DFT results

Calculations on SrEu(CO3)2 (space group R-3) with r2SCAN+rVV10 yield an E<sub>form</sub> of -2.41 eV/atom.
With r2SCAN meta-GGA, we obtain for CsLiMgSn (space group Pmn21) an E<sub>form</sub> of -0.32 eV/atom.
With r2SCAN meta-GGA, we obtain for Y<sub>12</sub>Ni<sub>2</sub>Sn<sub>3</sub> (space group I4/mmm) an E<sub>form</sub> of -0.42 eV/atom.
Calculations on TlCd<sub>2</sub>GaTe<sub>4</sub> (space group I-42m) with r2SCAN meta-GGA yield an E<sub>form</sub> of -0.41 eV/atom.
Calculations on Li<sub>2</sub>AuBi (space group F-43m) with r2SCAN meta-GGA yield an E<sub>form</sub> of -0.47 eV/atom.
With optB86b-vdW, we obtain for ZrSi<sub>2</sub>S<sub>6</sub> (space group C222) an E<sub>form</sub> of -0.83 eV/atom.
Calculations on YbMgSn (space group P6<sub>3</sub>mc) with r2SCAN meta-GGA yield an E<sub>form</sub> of -0.59 eV/atom.
Calculations on KAuS<sub>2</sub> (space group P4/mbm) with r2SCAN+rVV10 yield an E<sub>form</sub> of -0.69 eV/atom.
Calculations on Na<sub>2</sub>HfSe<sub>3</sub> (space group C2/m) with r2SCAN+D3 yield an E<sub>form</sub> of -1.56 eV/atom.
Calculations on ScNiRhGe<sub>3</sub> (space group I4/mmm) with r2SCAN meta-GGA yield an E<sub>form</sub> of -0.60 eV/atom.
Calculations on Na<sub>7</sub>LiCaAs (space group P4/nmm) (non-spin-polarized) with DFT (PBE) yield an E<sub>form</sub> of -0.28 eV/atom.
Calculations on Zr2AgAl3 (space group P63/mmc) with r2SCAN meta-GGA yield an E<sub>form</sub> of -0.51 eV/atom.
With r2SCAN meta-GGA, we obtain for YIrBe (space group Pnma) an E<sub>form</sub> of -0.69 eV/atom.
With r2SCAN+rVV10, we obtain for NaNbS<sub>2</sub> (space group P6<sub>3</sub>/mmc) an E<sub>form</sub> of -1.45 eV/atom.
With HSEsol, we obtain for RaAl<sub>2</sub>Se<sub>4</sub> (space group C2) an E<sub>form</sub> of -1.36 eV/atom.
Calculations on MoBr3 (space group P-62m) with r2SCAN+rVV10 yield an E<sub>form</sub> of -0.77 eV/atom. In experiments on MoBr3 (phase not stated), the formation enthalpy is -284 kJ/mol (298 K).
Calculations on Na<sub>5</sub>InS<sub>4</sub> (space group P2<sub>1</sub>2<sub>1</sub>2) with r2SCAN meta-GGA yield an E<sub>form</sub> of -1.20 eV/atom.
Calculations on MoOTe (space group P4/nmm) with r2SCAN+rVV10 yield an E<sub>form</sub> of -0.86 eV/atom.
With HSE06 hybrid DFT, we obtain for FeScO<sub>3</sub> (space group R3m) an E<sub>form</sub> of -2.71 eV/atom.
With r2SCAN+rVV10, we obtain for Co<sub>3</sub>Ni<sub>2</sub>Rh (space group Amm2) an E<sub>form</sub> of 0.00 eV/atom.
Calculations on Y<sub>2</sub>FeC<sub>4</sub> (space group Ibam) with r2SCAN+rVV10 yield an E<sub>form</sub> of -0.37 eV/atom.
With r2SCAN meta-GGA, we obtain for Sr3Mn2O8 (space group R-3m) an E<sub>form</sub> of -2.54 eV/atom.
With HSE06 hybrid DFT, we obtain for CsZnGaF<sub>6</sub> (space group Imma) an E<sub>form</sub> of -2.79 eV/atom.
Calculations on Rb<sub>2</sub>K<sub>2</sub>Au<sub>9</sub> (space group R-3m) with r2SCAN meta-GGA yield an E<sub>form</sub> of -0.27 eV/atom.
With r2SCAN meta-GGA, we obtain for Ca<sub>3</sub>Ni<sub>5</sub>Ga (space group Imma) an E<sub>form</sub> of -0.23 eV/atom.
Calculations on LuI3 (space group R-3) with HSE06+D3 yield an E<sub>form</sub> of -1.53 eV/atom. Measurements on LuI3 (R-3) find a formation enthalpy of -548 kJ/mol (298 K).
Calculations on BiTeF (space group R3m) with r2SCAN+rVV10 yield an E<sub>form</sub> of -1.22 eV/atom.
Calculations on Hg<sub>2</sub>SnF<sub>6</sub> (space group P-1) with r2SCAN meta-GGA yield an E<sub>form</sub> of -2.13 eV/atom.
With DFT (PBE), we obtain for MgZrBr<sub>3</sub>Cl<sub>3</sub> (space group P-31m) an E<sub>form</sub> of -1.59 eV/atom.
Calculations on copper silver selenide (space group Cmcm) with r2SCAN meta-GGA yield an E<sub>form</sub> of -0.11 eV/atom.
Calculations on magnesium nitrate (space group Pa-3) with r2SCAN+rVV10 yield an E<sub>form</sub> of -0.99 eV/atom. When it is measured, the formation enthalpy is -0.911 eV/atom (298 K).
Calculations on Ag3Sb (space group I4/mmm) with DFT (PBEsol) yield an E<sub>form</sub> of 0.05 eV/atom. As measured, Ag3Sb (phase not stated) has a formation enthalpy of -23 kJ/mol (298 K).